Calculated properties

We ran r²SCAN on HSE06 geometries on substitutional N on the O site in sapphire (aluminum oxide) (charge 0, spin 1/2, about C2 symmetry, nucleus: O with 4 Al at 1.86 to 2.02 Å, 2.69 Å from the atom with the most spin, mean of 2 alike) (remark: in a test radical the isotropic part was over 25% off the all-electron value) and found that its isotropic ¹⁷O hyperfine constant A_iso is -16.3 MHz and its axial component of the ¹⁷O hyperfine tensor, (A∥ − A_iso)/2 is -7.40 MHz. When the reaction C (second layer) + Si (top layer) → C (top layer) + Si (second layer) (direct exchange between the top two layers; the two bonded atoms swap places directly, with no adatom or vacancy to help) on bare Si(001)-(2×1) surface, biaxial strain +3.0% (periodic surface cell, 2.51 nm²) is calculated with rev-vdW-DF2//r²SCAN+rVV10 (remark: not checked against measurements; a bare dimer is flat rather than buckled in some state; a structure isn't fully relaxed; its electronic state is in doubt; on this stretched face a flat dimer may be lower; the path was followed in a higher electronic state; the surface rearranged as it relaxed), the ΔE‡ (from an intermediate) is 1.36 eV and the ΔE‡_rev (referenced to an intermediate) is 1.88 eV.